Simulation summary

When the reaction SiH3Cl* → SiH2Cl* + H* on Si-terminated tetragonal MoSi2(112) precovered with 16.9 F per nm² (1.24 nm² cell) is calculated with optB88-vdW//rev-vdW-DF2 (remark: the same calculation in rev-vdW-DF2 missed its lab check on clean surfaces' barriers; the layer has a lower arrangement that the search missed; the surface itself rearranges; the layer rearranges into a higher form than its reference, and a lower one may exist; may include a further rebuilding of the surface), the apparent activation energy relative to the gas-phase reactant is 1.41 eV.

When the elementary step N2H4* → NH2NH* + H* on CO-covered Ir(111) with 7.8 preadsorbed CO per nm² (1.03 nm² cell) is calculated with rev-vdW-DF2 (remark: this method missed its lab check on clean surfaces' barriers; the layer rearranges into a higher form than its reference, and a lower one may exist; any barrier to entering the layer is left out), the apparent activation energy relative to the gas-phase reactant is -0.62 eV.

We ran RPBE//rev-vdW-DF2 on the reaction HCOOH* → HCOO* + H* on Ru(0001) precovered with 5.9 CH3 per nm² (1.02 nm² cell) (remark: any barrier to entering the layer is left out) and found that its apparent activation energy relative to the gas-phase reactant is 0.25 eV.

When the elementary step CH3CH2I* → CH2CH2I* + H* on CH2CHCHCH2-covered Mo(110) with 1.8 preadsorbed CH2CHCHCH2 per nm² (1.12 nm² cell) is calculated with r²SCAN+rVV10//rev-vdW-DF2 (remark: the same calculation in rev-vdW-DF2 missed its lab check on clean surfaces' barriers; the layer has a lower arrangement that the search missed; any barrier to entering the layer is left out; the saddle is mainly another motion than the bond's breaking; further bonds break past the saddle), the apparent activation energy relative to the gas-phase reactant is -1.30 eV.

We ran r²SCAN+rVV10//rev-vdW-DF2 on the CH3CH2OH* → CH3CH2O* + H* step on the (111) facet of Rh precovered with 1.3 hfac per nm² (1.57 nm² cell, hfac: hexafluoroacetylacetonate) (remark: the same calculation in rev-vdW-DF2 missed its lab check on clean surfaces' barriers; any barrier to entering the layer is left out; the slab's lower magnetic state isn't used) and found that its apparent activation energy relative to the gas-phase reactant is -0.25 eV.

When the reaction Si2H6* → 2 SiH3* on Ni/Si-terminated NiSi(010) (axes b < a < c) is calculated with r²SCAN+rVV10//rev-vdW-DF2 (remark: the same calculation in rev-vdW-DF2 missed its lab check), the apparent activation energy relative to the gas-phase reactant is -1.37 eV.

When SiH3N(CH3)2* → N(CH3)2* + SiH3* on tetragonal WSi2(112) (Si-terminated) with 14.5 F/nm² preadsorbed (1.24 nm² cell) is calculated with r²SCAN+rVV10//rev-vdW-DF2 (remark: the same calculation in rev-vdW-DF2 missed its lab check on clean surfaces' barriers; the layer has a lower arrangement that the search missed; the barrier may be too high, as the path starts above the reactants' lowest state; the surface itself rearranges; the layer rearranges into a higher form than its reference, and a lower one may exist; may include a further rebuilding of the surface), the apparent activation energy relative to the gas-phase reactant is 1.63 eV and the ΔE_TS relative to the clean surface (gas-phase reference for both) is 2.35 eV.

When the splitting of surface-bound MoI4 into adsorbed MoI3 and one iodine adatom on the silicon-terminated (110) face of Mo3Si precovered with 7.4 chlorine atoms per square nanometer (1.35 nm² cell) is calculated with optB88-vdW//rev-vdW-DF2 (remark: the same calculation in rev-vdW-DF2 missed its lab check on clean surfaces' barriers; the layer rearranges into a higher form than its reference, and a lower one may exist; any barrier to entering the layer is left out), the apparent activation energy relative to the gas-phase reactant is -0.93 eV.